Simulation summary

Within ωB97X-D3(BJ), gaseous MoH6⁺ (doublet, rearranged, cation of: molybdenum hexahydride) is found to have a Hirshfeld charge of the molybdenum atom of 0.76 e, a Hirshfeld q$_{min}$(H) of 0.04 e, a highest Hirshfeld charge on any H atom of 0.05 e, a net Hirshfeld spin population at the Mo site of 0.94, a lowest Hirshfeld spin population among the hydrogen atoms of 0.01 and a highest Hirshfeld atomic spin density on any H atom of 0.02.

gaseous MoCl(CO)4 (name: tetracarbonylchloromolybdenum) was studied in ωB97X-D3(BJ), where its Hirshfeld charge of the molybdenum atom equals 0.36 e, its Hirshfeld charge of the chlorine atom equals -0.27 e, its lowest Hirshfeld charge on any carbonyl ligand equals -0.06 e, its most positive carbonyl ligand charge (Hirshfeld) equals 0.04 e, its net Hirshfeld spin population at the Mo site equals 0.59 and its net Hirshfeld spin population at the Cl site equals 0.08.

gaseous Mo(CF3)Cl5 (name: pentachloro(trifluoromethyl)molybdenum) was studied in ωB97X-D3(BJ), where its Hirshfeld charge of the molybdenum atom equals 0.65 e, its Hirshfeld charge on the CF₃ group equals -0.07 e, its Hirshfeld q$_{min}$(Cl) equals -0.18 e and its highest Hirshfeld charge on any Cl atom equals -0.07 e.

gaseous Mo(NH3) (name: amminemolybdenum) was studied in ωB97X-D3(BJ) (remark: a ground state's spin is unsure), where its Hirshfeld charge of the molybdenum atom equals -0.17 e, its net Hirshfeld charge on coordinated NH₃ equals 0.17 e, its net Hirshfeld spin population at the Mo site equals 5.85 and its Hirshfeld spin on the ammonia ligand equals 0.15.

Within ωB97X-D3(BJ), gaseous MoCl3(OEt)⁻ (quartet, anion of: trichloro(ethoxo)molybdenum) is found to have a Hirshfeld charge of the molybdenum atom of 0.49 e, a Hirshfeld q$_{min}$(Cl) of -0.42 e, a highest Hirshfeld charge on any Cl atom of -0.35 e, a Hirshfeld group charge q(OEt) of -0.33 e, a net Hirshfeld spin population at the Mo site of 2.50 and a lowest Hirshfeld spin population among the chlorine atoms of 0.11.

gaseous Mo(C4H6)(CO)⁺ (doublet, cation of: (butadiene)(carbonyl)molybdenum) was studied in ωB97X-D3(BJ) (remark: a ground state's spin is unsure), where its Hirshfeld charge of the molybdenum atom equals 0.77 e, its Hirshfeld charge on the butadiene ligand equals 0.19 e, its CO ligand charge (Hirshfeld) equals 0.04 e, its net Hirshfeld spin population at the Mo site equals 0.92, its Hirshfeld spin population on the butadiene ligand equals 0.05 and its integrated spin density on the CO ligand (Hirshfeld partitioning) equals 0.03.

Within ωB97X-D3(BJ), gaseous MoHF5⁺ (doublet, rearranged, cation of: pentafluorohydridomolybdenum) is found to have a Hirshfeld charge of the molybdenum atom of 1.22 e, a Hirshfeld charge of the hydrogen atom of 0.31 e, a Hirshfeld q$_{min}$(F) of -0.14 e, a highest Hirshfeld charge on any F atom of -0.07 e, a net Hirshfeld spin population at the Mo site of 0.79 and a net Hirshfeld spin population at the H site of 0.00.

Within ωB97X-D3(BJ), gaseous MoO2(OiPr)⁺ (singlet, cation of: isopropoxodioxomolybdenum) is found to have a Hirshfeld charge of the molybdenum atom of 1.31 e, a Hirshfeld charge on each terminal O atom bonded to the central Mo of -0.23 e and a Hirshfeld charge q(OiPr) of 0.16 e.

Within ωB97X-D3(BJ), gaseous Mo(OMe)3⁻ (triplet, anion of: trimethoxomolybdenum) is found to have a Hirshfeld charge of the molybdenum atom of 0.23 e, a charge on each OCH3 ligand (Hirshfeld) of -0.41 e, a net Hirshfeld spin population at the Mo site of 1.79 and a net Hirshfeld spin per methoxy fragment of 0.07.

gaseous Mo(PF3)5 (name: pentakis(trifluorophosphine)molybdenum) was studied in ωB97X-D3(BJ), where its Hirshfeld charge of the molybdenum atom equals 0.01 e, its least positive Hirshfeld charge on one trifluorophosphine ligand equals -0.06 e and its most positive Hirshfeld charge on one trifluorophosphine ligand equals 0.01 e.

gaseous MoO2Cl (name: chlorodioxomolybdenum) was studied in ωB97X-D3(BJ), where its Hirshfeld charge of the molybdenum atom equals 0.86 e, its Hirshfeld charge per O atom equals -0.34 e, its Hirshfeld charge of the chlorine atom equals -0.19 e, its net Hirshfeld spin population at the Mo site equals 0.93, its Hirshfeld spin population on each O atom equals 0.03 and its net Hirshfeld spin population at the Cl site equals 0.01.

Within ωB97X-D3(BJ), gaseous Mo(O2CH)3⁺ (triplet, cation of: tris(formato)molybdenum) is found to have a Hirshfeld charge of the molybdenum atom of 0.97 e, a least positive Hirshfeld charge on one formato ligand of 0.00 e, a most positive Hirshfeld charge on one formato ligand of 0.01 e, a net Hirshfeld spin population at the Mo site of 1.74 and a Hirshfeld spin population on each formato ligand of 0.09.